| formula | symmetry | theory | result |
|---|---|---|---|
| tetragonal Ag3GeS4 | I-42m | r²SCAN | K0 63 GPa |
| rhombohedral KCoAsO4 | R-3 | r2SCAN+U | Pugh's ductility index (B/G) 2.32; longitudinal speed of sound 5.32 km s⁻¹; transverse sound velocity 2.78 km s⁻¹; mean sound velocity vm 3.11 km s⁻¹; θ_Debye 375 K; minimum lattice thermal conductivity κ_min 0.99 W/m-K |
| cubic Rb2NaCoH6 | Fm-3m | r²SCAN | V/N 13 Å^3/atom |
| orthorhombic Hf3Fe4Ge4 | Immm | r²SCAN | Drude plasma frequency 2.28 eV; RMS Fermi velocity 2.74 ×10⁵ m/s; bulk resistivity × electron mean free path 27.5 ×10⁻¹⁶ Ω m²; lowest free-carrier plasma energy 1.91 eV; ħω_p (max) 2.46 eV; electrical resistivity times electron mean free path (ρ·λ) for transport along the best axis 24.2 ×10⁻¹⁶ Ω m² |
| orthorhombic Fe5Co6Ir | Cmmm | r²SCAN | average QTAIM atomic volume of Fe 10.8 Å³; average QTAIM atomic volume of Co 11.5 Å³; average QTAIM atomic volume of Ir 17.6 Å³ |
| rhombohedral Hf2Zr3P2Te4 | R-3m | r2SCAN+rVV10 | ε2 at 3 eV excluding the intraband (Drude) term 13; ε2 at 5 eV excluding the intraband (Drude) term 8.7 |
| LaMg3As3 | R-3 | HSE06 | computed electronic band gap 1.6 eV |
| rhombohedral La3Rh8Bi | R3m | r²SCAN | electronic DOS at the Fermi energy 0.55 per eV per atom |
| Ti2AuN MAX phase | - | r²SCAN | spectral position of the reflectivity minimum 630 nm; reflectance R(λ_dip) 50 % |
| orthorhombic CaMn2O4 | Pnma | r2SCAN+U | average QTAIM atomic volume of Ca 10.7 Å³; average QTAIM atomic volume of Mn 8.0 Å³; average QTAIM atomic volume of O 12.0 Å³ |
| triclinic C24H38Br2NiO2P2 | P-1 | r2SCAN+rVV10 | effective mass mn* for electrons 5° away from [110] 6.1 m_0; effective mass mn* for electrons 3° away from [011] 17 m_0; effective mass mn* for electrons 20° away from [1−11] 39 m_0 |
| tetragonal Pd5Au4In | P4/mmm | r²SCAN | Drude plasma frequency 5.16 eV; RMS Fermi velocity 8.01 ×10⁵ m/s; bulk resistivity × electron mean free path 15.8 ×10⁻¹⁶ Ω m²; lowest free-carrier plasma energy 4.81 eV; ħω_p (max) 5.32 eV; electrical resistivity times electron mean free path (ρ·λ) for transport along the best axis 14.3 ×10⁻¹⁶ Ω m² |
| tetragonal Ta2Rh9Zn | P4/mmm | r²SCAN | average QTAIM atomic volume of Ta 11.9 Å³; average QTAIM atomic volume of Rh 15.1 Å³; average QTAIM atomic volume of Zn 10.7 Å³ |
| tetragonal CaPtZnGe2 | I-4m2 | r²SCAN | Drude plasma frequency 4.98 eV; RMS Fermi velocity 7.68 ×10⁵ m/s; bulk resistivity × electron mean free path 15.9 ×10⁻¹⁶ Ω m²; lowest free-carrier plasma energy 4.96 eV; ħω_p (max) 4.99 eV; electrical resistivity times electron mean free path (ρ·λ) for transport along the best axis 15.1 ×10⁻¹⁶ Ω m² |
| triclinic C25H25BrO5 | P1 | r2SCAN+rVV10 | Pugh's ductility index (B/G) 2.56; longitudinal speed of sound 3.25 km s⁻¹; transverse sound velocity 1.65 km s⁻¹; mean sound velocity vm 1.85 km s⁻¹; θ_Debye 257 K; minimum lattice thermal conductivity κ_min 0.80 W/m-K |
| BaLaCuTe3 | Pnma | r2SCAN+rVV10 | elastic constant C11 68.1 GPa; elastic constant C12 17.4 GPa; elastic constant C13 26.8 GPa; elastic constant C22 76.8 GPa; elastic constant C23 28.1 GPa; elastic constant C33 47.2 GPa |
| BaPr2FeS5 | I4/mcm | r²SCAN | distance between the nearest iron and sulfur atoms 2.26 Å; distance between the nearest praseodymium and sulfur atoms 2.82 Å; distance between the nearest barium and sulfur atoms 3.38 Å |
| tetragonal Ti2Pd2In | P42/mnm | r²SCAN | average Bader charge of Ti 1.45 e; average Bader charge of Pd -1.39 e; average Bader charge of In -0.12 e |
| TiNiPt2 | P4/mmm | r²SCAN | ΔEf -0.8 eV atom⁻¹ |
| La2MgPd4Sb3 | P-4m2 | r²SCAN | electronic DOS at the Fermi energy 0.48 per eV per atom |
| Pt6B | C2/c | r²SCAN | average Bader charge of Pt -0.10 e; average Bader charge of B 0.63 e |
| tetragonal Y3Co2Ag | P4/mmm | r²SCAN | slope of ln(magnetic moment) vs. ln(volume) 1.13; bulk modulus under hydrostatic loading 72.9 GPa |
| Ca3LaMn2Ir2O12 | P1 | r2SCAN+U | average QTAIM atomic volume of Ca 11.3 Å³; average QTAIM atomic volume of La 16.7 Å³; average QTAIM atomic volume of Mn 7.8 Å³; average QTAIM atomic volume of Ir 11.6 Å³; average QTAIM atomic volume of O 12.0 Å³ |
| TiTa4Se8 | P63/mmc | r²SCAN | titanium 3d density of states at the Fermi energy per eV per titanium atom 0.72; tantalum 5d density of states at the Fermi energy per eV per tantalum atom 0.69; selenium 4p density of states at the Fermi energy per eV per selenium atom 0.085 |